formula & space group & method & result \\
\hline
BiGeSbO6 & P-31c, No. 163 & r2SCAN & n-type DOS effective mass 0.45 m0; N_c at room temperature 7.6e+18 per cm³; energy separation to the next conduction band 0.94 eV; hole effective mass m_p* 0.66 m0; hole DOS effective mass 1.0 m0; N_V (300 K) 2.6e+19 per cm³ \\
barium metatantalate & P-31m, No. 162 & r2SCAN & n-type DOS effective mass 20 m0; N_c at room temperature 2.3e+21 per cm³; energy separation to the next conduction band 0.00 eV; hole effective mass m_p* 1.3 m0; hole DOS effective mass 1.2 m0; N_V (300 K) 3.3e+19 per cm³ \\
BaZnC2N4 & Pbca, No. 61 & r2SCAN & n-type DOS effective mass 1.1 m0; N_c at room temperature 2.7e+19 per cm³; energy separation to the next conduction band 0.05 eV; hole effective mass m_p* 5.4 m0; hole DOS effective mass 6.7 m0; N_V (300 K) 4.3e+20 per cm³ \\
cesium potassium indium antimonide Cs2KInSb2 & Ibam, No. 72 & r2SCAN+rVV10 & n-type DOS effective mass 2.0 m0; N_c at room temperature 7.2e+19 per cm³; energy separation to the next conduction band 0.09 eV; hole effective mass m_p* 1.2 m0; hole DOS effective mass 2.3 m0; N_V (300 K) 8.7e+19 per cm³ \\
KMgAlSb2 & C2/m & r2SCAN+rVV10 & n-type DOS effective mass 0.87 m0; N_c at room temperature 2e+19 per cm³; energy separation to the next conduction band 0.08 eV; hole effective mass m_p* 0.64 m0; hole DOS effective mass 2.8 m0; N_V (300 K) 1.2e+20 per cm³ \\
Ca3Sb2Te2S4 & R-3m, No. 166 & r2SCAN+rVV10 & n-type DOS effective mass 0.37 m0; N_c at room temperature 5.7e+18 per cm³; energy separation to the next conduction band 0.25 eV; hole effective mass m_p* 1.4 m0; hole DOS effective mass 1.3 m0; N_V (300 K) 3.5e+19 per cm³ \\
cesium potassium scandium fluoride CsK2ScF6 & P2_1/c, No. 14 & r2SCAN & n-type DOS effective mass 0.61 m0; N_c at room temperature 1.2e+19 per cm³; energy separation to the next conduction band 0.66 eV; hole effective mass m_p* 22 m0; hole DOS effective mass 20 m0; N_V (300 K) 2.3e+21 per cm³ \\
Nb3I7Cl & P3m1, No. 156 & r2SCAN+rVV10 & n-type DOS effective mass 8.2 m0; N_c at room temperature 5.8e+20 per cm³; energy of the next same-spin conduction band above the lowest conduction band 0.16 eV; hole effective mass m_p* 2.2 m0; hole DOS effective mass 3.9 m0; N_V (300 K) 2e+20 per cm³ \\